Simulation summary

Formula & Theory & TS Al···C distance (bond cleavage) [Å] & abs(ν_imag) at the TS, rigid slab [cm-1] & Transition-state net Bader charge of the adsorbate [e] & Zero-point energy correction to the forward activation energy [eV] \\
\hline
*Al(CH₃)Cl₂ → *AlCl₂ + *CH₃ on the Al-terminated (100) facet of NiAl & rev-vdW-DF2 & 2.49 & 50 & -1.44 & -0.03 \\
transfer of CH₃ from adsorbed Al(CH₃) to the Al/Ru-terminated RuAl(110) surface, leaving Al* & rev-vdW-DF2 & 2.45 & 186 & 0.68 & -0.04 \\